Calculated properties

Formula	Symmetry	Functional	ΔH_mix relative to In₆N₅As (P31m) and Al₆N₅As (P31m) [meV per atom]
Al₂In₄N₅As	Cm, #8	r²SCAN	33.93